Computed values

formula & system & theory & remark & mean length of the stretching bonds [Å] \\
\hline
α-cristobalite SiO2(101) with 4.9 single silanols per nm² & band of the Mo-H stretch of MoH bonded to three Cl and O (one mode per cell) at the reacting site after the step O-MoCl4* + SiH4 → O-MoHCl3* + SiH3Cl (earlier: MoCl5 binds at O-H and loses Cl as HCl), 1.6 nm² cell & rev-vdW-DF2 & the product may have lower forms & 1.677 \\